(101)-oriented alpha-cristobalite SiO2 with 4.9 Q3 Si-OH surface sites per nm², band of the O-H stretch of hydrogen-bonded OH bonded to Si (the 2nd highest in wavenumber of 3 such; one mode per cell) at the reacting site after the step O-H* + Si(nPr)(OMe)3 → O-Si(OMe)3* + C3H8, cell area 1.6 nm²; r2SCAN+rVV10 (remark: such values missed their lab check in r2SCAN+rVV10; the product may have lower forms); harmonic frequency ω 3571 cm⁻¹; ω_harm (D in place of H) 2605 cm⁻¹
AlN(0001) covered by 3/4 ML OH + 1/4 ML H2O at Al atop sites, band of the O-H stretch of weakly hydrogen-bonded OH bonded to Al (the lower in wavenumber of 2 such; 6 modes per cell), cell area 1.0 nm²; r2SCAN+rVV10 (remark: the slab has an unscreened polarization field; noisy force constants); harmonic band position averaged over modes with intensities as weights 3714 cm⁻¹; ω_harm (D in place of H) 2703 cm⁻¹
HfZrO4 (hafnium zirconium oxide) (#7), Y–N complex (Y_Zr–N_O), polar orthorhombic phase, Hf and Zr in alternate (001) planes, charge +3, at a 3-fold site of O, C1 symmetry, local vibrational mode: the highest of 2, mainly a stretch of O-N; PBEsol at r2SCAN's lattice (remark: its lab check passed, but had no case like this); harmonic frequency ω 1110 cm⁻¹
clean W(110), band of the bend of CH bonded to two C and Ru (the 6th highest in wavenumber of 6 such; 3 modes per cell) at the reacting site after the step RuCp2 → Ru(C5H5)* + C5H5*, cell area 1.1 nm²; r2SCAN+rVV10 (remark: such values missed their lab check in r2SCAN+rVV10; the product may have lower forms); harmonic band position averaged over modes with intensities as weights 785 cm⁻¹; ω_harm (D in place of H) 599 cm⁻¹
4H-SiC, Si–S complex (Si_C–S_C), 4H polytype, charge +2, C1 symmetry, local vibrational mode: the highest of 3, in a phonon gap; RPBE at r2SCAN's lattice (remark: its lab check passed, but had no case like this); harmonic frequency ω 679 cm⁻¹
hydroxylated m-HfO2(-111) with 2.3 terminal and 2.3 bridging OH groups per nm², band of the bend of OH bonded to two Hf (the lower in wavenumber of 2 such; 2 modes per cell) at the reacting site before the step O-H* + MoF6 → O-MoF5* + HF, cell area 1.3 nm²; PBEsol (remark: such values missed their lab check in r2SCAN+rVV10; other bonds also changed, which the equation doesn't show); harmonic band position averaged over modes with intensities as weights 1014 cm⁻¹
GaAs(110) with OH and H coadsorbed one per site on all first-layer Ga and As atoms respectively, band of the symmetric Mo-O stretch of O bonded to Mo (one mode per cell) at the reacting site after the step O-H* + MoO2Cl2 → O-MoO2Cl* + HCl, cell area 1.4 nm²; PBEsol (remark: the product may have lower forms); harmonic frequency ω 971 cm⁻¹
monoclinic ZrO2 (#14), Y–C complex (Y_Zr–C_O), charge -1, at a 4-fold site of O, C1 symmetry, local vibrational mode: the only one, an asymmetric Zr-C-Zr stretch; r²SCAN (remark: its lab check passed, but had no case like this; may lie within the host's longitudinal optical band); harmonic frequency ω 834 cm⁻¹
clean Mo(110), band of the symmetric Mo-C stretch of CH3 bonded to three Mo (one mode per cell) at the reacting site after the step InMe3 → InMe2* + Me*, cell area 1.1 nm²; PBEsol (remark: such values missed their lab check in r2SCAN+rVV10; the product may have lower forms); harmonic frequency ω 397 cm⁻¹
monoclinic Ga2O3, Zn–C complex (Zn_Ga–C_O), charge 0, at a 3-fold site of O and a 4-fold site of Ga, C1 symmetry, local vibrational mode: the only one, mainly a stretch of O-C; RPBE at r2SCAN's lattice (remark: its lab check passed, but had no case like this; may lie within the host's longitudinal optical band); harmonic frequency ω 832 cm⁻¹
Si(001)-2×1 surface without adsorbates, band of the bend of H bonded to Si and Sn (the lower in wavenumber of 2 such; one mode per cell) at the reacting site after the step SnH4(g) → SnH3* + H* (at neighbouring atoms of two dimers in one row (bare Si and bare Ge)), cell area 2.4 nm²; r2SCAN+rVV10 (remark: the product may have lower forms; less sure, as it couples to atoms that were held); harmonic frequency ω 550 cm⁻¹; ω_harm (D in place of H) 390 cm⁻¹
amorphous InGaZnO4 with 6.9 OH per nm², band of the O-H stretch of hydrogen-bonded OH bonded to Al and In (one mode per cell) at the reacting site after the step O-AlCl2* + H2O → O-AlCl(OH)* + HCl (earlier: AlCl3 monomer binds at O-H and loses Cl as HCl), 1.2 nm² cell; r2SCAN+rVV10 (remark: such values missed their lab check in r2SCAN+rVV10; one small patch, and a learned potential made the glass; noisy force constants; the product may have lower forms); harmonic frequency ω 3307 cm⁻¹; ω_harm (D in place of H) 2409 cm⁻¹
clean α-Al2O3(0001) surface, band of the Al-O stretch of O bonded to three Al and Hf (mixed with the Hf-O stretch of O bonded to Al and Hf; symmetric Hf-O stretch of O bonded to three Al and Hf; one mode per cell) at the reacting site after the step HfCl3* → HfCl2* + Cl* (earlier: HfCl4 dissociates at its bond to Cl), cell area 1.4 nm²; rev-vdW-DF2 (remark: such values missed their lab check in r2SCAN+rVV10; other bonds also changed, which the equation doesn't show; the product may have lower forms); harmonic frequency ω 734 cm⁻¹
2H-MoS2 (P63/mmc), C on S's site next to F on S's site, 2H polytype, at the measured lattice, charge -1, Cs symmetry, local vibrational mode: the 3rd highest of 4; PBEsol; harmonic frequency ω 612 cm⁻¹
hydroxylated hexagonal La2O3(0001) surface with 10.0 OH/nm², band of the bend of OH bonded to two La (the highest in wavenumber of 3 such; one mode per cell) at the reacting site before the step O-H* + MoO2Cl2 → O-MoO2Cl* + HCl, cell area 1.2 nm²; PBEsol (remark: such values missed their lab check in r2SCAN+rVV10; one of several forms of this termination); harmonic frequency ω 802 cm⁻¹
zinc-blende GaSb (F-43m), Ga on Sb's site next to interstitial H, charge -1, Cs but nearly C3v symmetry, local vibrational mode: the highest of 5, an asymmetric Ga-H-Ga stretch; r²SCAN (remark: rough, as the stretch pulls hard on its neighbours); harmonic frequency ω 1981 cm⁻¹; vibrational wavenumber in the harmonic approximation using a cell with 64 sites and a single k point 1943 cm⁻¹; harmonic frequency with the defect's H replaced by D 1405 cm⁻¹
NH2/NH-terminated β-Si3N4(0001) (6.0 NH2 nm⁻², 6.0 NH nm⁻²), band of the wag of NH2 bonded to Hf and Si (the 3rd highest in wavenumber of 4 such; one mode per cell) at the reacting site after the step N-H* + HfI4 → N-HfI3* + HI, cell area 1.5 nm²; r2SCAN+rVV10 (remark: such values missed their lab check in r2SCAN+rVV10; the product may have lower forms); harmonic frequency ω 921 cm⁻¹
2H-WS2 (P63/mmc), C on S's site next to a vacancy of W, 2H polytype, at the measured lattice, charge -2, C1 symmetry, local vibrational mode: the 2nd highest of 4; HSE06; harmonic frequency ω 791 cm⁻¹
zinc-blende AlAs, O dopant on an As site (O_As), charge -1, Cs symmetry, local vibrational mode: the 7th highest of 8, mostly of atoms other than the defect's O, in a phonon gap; r²SCAN (remark: its lab check passed, but had no case like this); harmonic frequency ω 227 cm⁻¹; harmonic vibrational frequency with ¹⁸O substituted for ¹⁶O at the defect O atom 227 cm⁻¹
clean Ru(0001), band of the C-H stretch of CH bonded to two C and Ru (4 modes per cell) at the reacting site after the step C5H5* → C5H4* + H* (earlier: Cp is adsorbed alone), cell area 1.0 nm²; r2SCAN+rVV10 (remark: such values missed their lab check in r2SCAN+rVV10; the product may have lower forms); harmonic band position averaged over modes with intensities as weights 3154 cm⁻¹; anharmonic wavenumber ν̃_anh (Morse approximation) 3023 cm⁻¹; ω_harm (D in place of H) 2330 cm⁻¹
cubic ZnSe, vacancy–Li complex (V_Se–Li_Zn), charge +1, C3v symmetry, local vibrational mode: the only one, 2-fold degenerate; r²SCAN (remark: the structure may be metastable in r2SCAN); harmonic frequency ω 435 cm⁻¹; vibrational wavenumber in the harmonic approximation using a cell with 64 sites and a single k point 436 cm⁻¹; harmonic vibrational wavenumber after ⁷Li → ⁶Li substitution of the defect Li atom 467 cm⁻¹
wurtzite GaN, vacancy–B complex (V_N–B_Ga), charge +1, C3v symmetry, local vibrational mode: the 5th highest of 5, 2-fold degenerate, in a phonon gap; r²SCAN (remark: its lab check passed, but had no case like this); harmonic frequency ω 415 cm⁻¹; ω_harm (defect B: ¹¹B → ¹⁰B) 418 cm⁻¹